Calculated properties

the isolated neutral Cl–Sc diatomic system (lowest electronic state found, head-on collision, by centre-of-mass energy) was studied in scalar-relativistic LDA (remark: not checked against measurements), where its distance of closest approach (at 1000 eV) equals 0.461 Å and its distance of closest approach (at 3000 eV) equals 0.3006 Å. the gas-phase dissociation CoF2Cl → CoF2 + Cl was studied in CCSD(T)//ωB97X-D3(BJ) (remark: not checked against measurements), where its bond dissociation energy at 0 K equals 2.01 eV. Rh(C2H5)(CO)2(ads) → Rh(CO)2(ads) + C2H5(ads) on Rh(111) was studied in harmonic transition-state theory on r²SCAN+rVV10//rev-vdW-DF2 (remark: the same calculation in rev-vdW-DF2 missed its lab check on barriers; the slab's lower magnetic state isn't used), where its log10 of the forward rate constant in s⁻¹ (200 °C) equals 8.2, its log10 of the forward rate constant in s⁻¹ (300 °C) equals 8.9, its log10 of the forward rate constant in s⁻¹ (400 °C) equals 9.5 and its log10 of the backward rate constant in s⁻¹ (300 °C, per site at unit coverages) equals 9.3. The reaction SiCl3CH3(g) → SiCl2CH3* + Cl* (dissociative adsorption) at two neighbouring top atoms (bare Si and bare Si) on 4H-SiC(0001), otherwise H-terminated (0.98 nm² cell) was studied in rev-vdW-DF2//r²SCAN+rVV10 (remark: r2SCAN+rVV10 missed its lab check on barriers; a spin crossing wasn't calculated; a structure isn't fully relaxed; its electronic state is in doubt), where its activation barrier (from the adsorbed state) equals -0.02 eV and its overall barrier (largest rise from any state to a later one) equals 0.00 eV. Within r²SCAN+rVV10, tricarbonyl(trimethylenemethane)ruthenium adsorbed on a full inhibitor layer of pivalic acid (bound by tBuCOOH → C5H9O2* + ½ H2; 3.4 per nm²) on clean Cu(111) (1.48 nm² cell) is found to have a shortest distance from the molecule's H to an inhibitor's H of 2.16 Å, a height of the precursor's Ru above the undisturbed layer's top heavy atom of 3.4 Å and a net Bader charge of the adsorbed molecule of -0.01 e. Within optB88-vdW//r²SCAN+rVV10, HfCl4 adsorbed on a full inhibitor layer of 3-hexyne (bound by hexyne → C6H9* + ½ H2; 3.4 per nm²), less one molecule per cell, on clean W(110) (1.48 nm² cell) (remark: not checked against measurements) is found to have a molecular adsorption energy (negative if bound) of -0.73 eV. Within RPBE//rev-vdW-DF2, the reaction Ru(MeCp)2(g) + CH3CH(CH3)OH(g) → Ru(s) + CH3C(CH3)O(g) + 4 CH3CCH(g) (remark: this method missed its lab check, putting depositions too far uphill) is found to have an electronic reaction energy of 6.14 eV, a reaction free energy with each gas at 1 bar (200 °C) of 2.87 eV, a reaction free energy with each gas at 1 bar (300 °C) of 2.27 eV and a reaction free energy with each gas at 1 bar (400 °C) of 1.67 eV. Within ωB97M-V//ωB97X-D3(BJ), gaseous HfCl2(NSi2H6) (name: dichloro(disilylamido)hafnium) (remark: not checked against measurements) is found to have an adiabatic electron affinity of 1.36 eV. Within HSE06, Au_ad on the Se-terminated surface of free-standing monolayer WSSe (Janus 2H) (remark: such sites, shapes and spins missed their lab check) is found to have a height of the Au atom above the sheet's outer atomic plane (charge 0) of 2.39 Å, a Bader charge of the Au atom (charge 0) of -0.11 e, a net spin moment (charge -1) of 0.0 μB, a distance from the Au atom to its nearest neighbour, Se (charge -1) of 2.99 Å, a height of the Au atom above the sheet's outer atomic plane (charge -1) of 2.37 Å and a Bader charge of the Au atom (charge -1) of -0.47 e. An In atom (bonded to 6 O; 3.70 Å from the defect) at interstitial H (charge -1; as H on metal; nearest metals In at 1.8 Å, In at 2.1 Å, Zn at 2.9 Å, In at 3.4 Å and In at 3.5 Å) in InGaZnO4 in a low-density amorphous state at 5.53 g/cm³ was studied in r2SCAN (remark: not checked against measurements; a learned potential made the glass; usually not the lowest form at this charge; without the cell's charged background, about 0.2 eV higher per unit of positive charge; with the core hole its sign may differ), where its initial-state In 1s binding-energy shift (relative to its element's mean in the defect-free film) equals 0.34 eV and its initial-state In 1s binding-energy shift (relative to the same atom without the defect) equals -0.03 eV. Within DD-r²SCAN, interstitial Ti in wurtzite GaN (P63mc) (in its lowest form at each charge) (remark: not checked against measurements) is found to have a lowest principal value of the elastic dipole (positive if it expands the crystal) (charge +2, Fermi level at the valence band top) of 10.5 eV, a middle principal value of the elastic dipole (positive if it expands the crystal) (charge +2, Fermi level at the valence band top) of 22.7 eV and a highest principal value of the elastic dipole (positive if it expands the crystal) (charge +2, Fermi level at the valence band top) of 22.7 eV. Within PBEsol, As migration by the interstitial mechanism in zinc-blende GaP (F-43m) (path: the lowest for long-range travel, charge -1) (remark: not checked against measurements) is found to have a migration barrier of 0.92 eV. The reaction NH2* → NH* + H* (decomposition of an adsorbed fragment; the group's H moves to a surface N atom that is three or more bonds from its site, and its N atom bonds to a surface Al atom that is two bonds from its site) at two bonded surface atoms (Al-NH2 and N-H) on otherwise clean AlN(11-20) (1.07 nm² cell) was studied in r²SCAN+rVV10 (remark: its k-points omit Γ, so the gap may be too wide), where its highest occupied level of the slab (before the step, relative to vacuum) equals -5.20 eV and its lowest unoccupied level of the slab (before the step, relative to vacuum) equals -2.28 eV. Within ωB97X-D3(BJ), the gas-phase reaction CH3CH2SH + SiF(OSiH3)3 → HF + Si(OSiH3)3(SCH2CH3) (second reactant: a molecular model of a fluoride; surface modeled: silica) is found to have an activation entropy at 298 K and 1 bar (from separated reactants, singlet path) of -209.8 J/(mol K) and a zero-point contribution to the activation enthalpy (from separated reactants, singlet path) of 1.2 kJ/mol. θ-CuGa2 was studied in RPBE + Boltzmann transport (remark: the same calculation in r2SCAN missed its lab check), where its phonon-limited resistivity at 295 K (along a) equals 8.49 μΩ cm, its phonon-limited resistivity at 295 K (along c) equals 10.1 μΩ cm and its phonon-limited resistivity at 295 K (averaged over directions) equals 8.97 μΩ cm. Within r2SCAN, amorphous In-Ga-Zn oxide (In:Ga:Zn = 2:1:1) (remark: a learned potential made the glass) is found to have a mean Bader charge of In of 1.94 e, a mean Bader charge of Ga of 1.94 e, a mean Bader charge of Zn of 1.31 e and a mean Bader charge of O of -1.30 e. Within DLPNO-CCSD(T)/CBS//B3LYP-D4 plus ωB97M-V/SMD solvation, the aqueous oxidation of the Si-Si bond of Si(OH)3-SiH3 (a cluster model of silicon) by H2O2 (3 further explicit waters, etchant at 1 mol/L, multistep oxidation) (remark: this method missed its lab check) is found to have a Gibbs energy of the reactant complex relative to the separated reactants (25 °C) of 23.7 kJ/mol, a Gibbs energy of the first intermediate relative to the separated reactants (adduct, 25 °C) of 80.9 kJ/mol, a Gibbs energy of the second intermediate relative to the separated reactants (adduct, 25 °C) of 61.4 kJ/mol, a Gibbs energy of the third transition state relative to the separated reactants (Si-O forms, Si-Si breaks, O-O breaks and 2 H transfers, 25 °C) of 100.8 kJ/mol and a Gibbs energy of the product complex relative to the separated reactants (25 °C) of -540.4 kJ/mol. an adsorbed OH layer on Sc/Si-terminated ScSi(010) (lattice constants c < a < b) (1.16 nm² cell) was studied in rev-vdW-DF2 (remark: not checked against measurements; lies above a mixture of thinner and denser layers in rev-vdW-DF2), where its mean formation energy per adsorbate (5.2 per nm², against H2O(g) and H2(g)) equals -1.69 eV. Within r2SCAN, titanium-doped HfO2, orthorhombic, space group Pbcn (No. 60), 3.12% cation-site doping (stress-free, one quasi-random Hf31TiO64 cell) (remark: not checked against measurements) is found to have an energy relative to the polar Pca21 phase of 10.9 meV per formula unit. AlClI3 adsorbed on Al-terminated Al3Ti(110) was studied in rev-vdW-DF2 (remark: a bond is so stretched that an adsorbate may be little more than its pieces), where its net Bader charge on the adsorbate equals -1.78 e, its work function change on adsorption (one adsorbate per 1.4 nm²) equals 0.76 eV and its highest harmonic wavenumber of the adsorbate equals 428 cm-1. Within RPBE//rev-vdW-DF2, CHNCH adsorbed on the Si-terminated CoSi2(111) surface (remark: the same calculation in rev-vdW-DF2 missed its lab check) is found to have a formation energy (against CH4(g), NH3(g) and H2(g)) of 4.26 eV. Within PBE0-D3(BJ)/SMD//B3LYP-D4, the aqueous cleavage of the Ge-H bond of Ge(GeH3)(OH)2-H (a cluster model of germanium) by OH⁻ (3 further explicit waters, etchant at 1 mol/L, an alternative to the lowest path found, associative path) (remark: this method missed its lab check; ωB97M-V's barriers for Ge and SiGe are far above those from measured etch rates) is found to have a Gibbs energy barrier at 25 °C (largest rise from the reactants or any minimum reached first) of 98.9 kJ/mol. Sn substituting for Zn (Sn_Zn) in zinc-blende ZnSe (F-43m) (charge +2, no free-carrier scattering, 1e20 defects/cm³) was studied in HSE06 (partly with r²SCAN force constants) + T-matrix and Boltzmann transport (remark: the same calculation in r2SCAN missed its lab check on dopants that give free carriers; the defect's scattering is probably a little low; the change in the bonds probably reaches beyond the atoms calculated), where its reduction of the lattice thermal conductivity at 300 K equals 22 % and its added thermal resistivity at 300 K equals 16 m K/kW. Within r²SCAN on r²SCAN+rVV10 geometries, the 180° polarization domain wall on (10-10) in wurtzite-structure Ga0.750In0.250N (the zigzag inversion boundary IDB*, one random arrangement of 216 sites) (remark: not checked against measurements) is found to have a wall energy of 272 mJ/m² and a mean barrier for the wall to move one step, held flat of 514 mJ/m².